* trigonal Cu2SrGeS4 [P3221], uniaxial strain ε = +1.5% along [11-20]: DFT (PBEsol) strain energy per atom 0.965 meV per atom, uniaxial stress (tension positive) 1.206 GPa
* tetragonal Sc4BSb2 [I4/mmm], -2% (100) biaxial strain: SevenNet-0 (machine-learned potential) strain energy per atom 9.178 meV per atom, mean biaxial stress (tension positive) -3.503 GPa
* stannite-type ZnCu2SiTe4, uniaxial strain ε = -3% along [110]: PET-MAD-S 1.6 (machine-learned potential) strain energy per atom 5.300 meV per atom, uniaxial stress (tension positive) -2.111 GPa
* orthorhombic Cu3Sr2O5 [Immm], [010]–[001] shear strain: +1.5%: PET-OMat-S (machine-learned potential) strain energy per atom 0.704 meV per atom, shear stress τ 1.158 GPa
* BaPdS2 [Cmcm], -1% biaxial strain in the (001) plane: DFT (r2SCAN) strain energy per atom 1.930 meV per atom, mean biaxial stress (tension positive) -1.115 GPa
* Ge3Si [C2/m], +0.5% uniaxial strain along [100]: Tersoff (force field) strain energy per atom 0.270 meV per atom, uniaxial stress (tension positive) 0.784 GPa
* tetragonal SnAg2MgSe4 [I-42m], -0.75% (110) biaxial strain: vdW-DF2 strain energy per atom 0.661 meV per atom, mean biaxial stress (tension positive) -0.454 GPa
* tetragonal Fe3YBa2O8 [P4/mmm], -2.25% biaxial strain in (100), no Poisson relaxation: CHGNet 0.3.0 (machine-learned potential) strain energy per atom 9.581 meV per atom, mean biaxial stress (tension positive) -5.430 GPa
* trigonal Co3Ru6Mo [P3m1], +2% (10-10) biaxial strain: SevenNet-l3i5 (machine-learned potential) strain energy per atom 10.44 meV per atom, mean biaxial stress (tension positive) 6.115 GPa
* B19 TiPt [Pmma], -1% biaxial strain in the (100) plane: MEAM (force field) strain energy per atom 3.590 meV per atom, mean biaxial stress (tension positive) -3.725 GPa
* HfTiO4 [P-421m], -0.5% biaxial strain in the (001) plane: PET-OMat-S (machine-learned potential) strain energy per atom 0.634 meV per atom, mean biaxial stress (tension positive) -1.738 GPa
* TiMoGe [Pnma], +2% uniaxial strain along [010]: PET-OMat-S (machine-learned potential) strain energy per atom 2.732 meV per atom, uniaxial stress (tension positive) 2.696 GPa
* tetragonal GaHg2AgTe4 [I-42m], -2.25% biaxial strain in (001), no Poisson relaxation: PBEsol+D3(BJ) strain energy per atom 11.24 meV per atom, mean biaxial stress (tension positive) -2.814 GPa
* LaTlSeTe [P-6m2], -1.6% biaxial strain in the (0001) plane: DFT (PBEsol) strain energy per atom 3.218 meV per atom, mean biaxial stress (tension positive) -0.937 GPa
* rhombohedral BiBaO3 [R-3], uniaxially strained by -3% along [0001], zero transverse strain: DFT (PBEsol) strain energy per atom 8.538 meV per atom, uniaxial stress (tension positive) -5.314 GPa
* USbAsO6, two-dimensional (2D) nanosheet, under an in-plane biaxial strain of +2%: DFT (r2SCAN) strain energy per atom 4.467 meV per atom, average in-plane stress σ2D (+ tensile, − compressive) 1.139 N/m
* Zr3Ni4Ge4 [Immm], +1.5% shear strain between [100] and [010]: PET-OMat-S (machine-learned potential) strain energy per atom 1.061 meV per atom, shear stress τ 1.482 GPa
* monoclinic Cu3Ni4Co [P2/m], -1% (001) biaxial strain: hybrid DFT (HSE06) (remark: doubtful) strain energy per atom 2.151 meV per atom, mean biaxial stress (tension positive) -2.995 GPa
* monoclinic Al2TeS4 [C2/m], [010]–[100] shear strain: +1.5%: SevenNet-l3i5+D3(BJ) (machine-learned potential) (remark: doubtful: it relaxed to a cell whose proportions differ from the given one's by over 8%) strain energy per atom 0.139 meV per atom, shear stress τ 0.131 GPa
* C4H20Cl6Ir2O6 [P-1], +1.6% biaxial strain in the (001) plane, other dimensions held: r2SCAN+D3(BJ) strain energy per atom 0.591 meV per atom, mean biaxial stress (tension positive) 0.508 GPa
* In2Al6Sb5As3 [P3m1], -1% biaxial strain in the (0001) plane: DFT (PBEsol) strain energy per atom 2.122 meV per atom, mean biaxial stress (tension positive) -1.211 GPa
* SrAg4Zn [P-6m2], +1% biaxial strain in the (0001) plane: DFT (r2SCAN) strain energy per atom 1.319 meV per atom, mean biaxial stress (tension positive) 1.042 GPa
* orthorhombic Y4Sb3S [Pmm2], +1.5% biaxial strain in (100), no Poisson relaxation: MACE-MPA-0 (machine-learned potential) strain energy per atom 5.280 meV per atom, mean biaxial stress (tension positive) 1.890 GPa
* tetragonal ZrHfSc6Mg4 [I4/mmm], -2% (001) biaxial strain: DFT (PBEsol) (remark: doubtful) strain energy per atom 4.041 meV per atom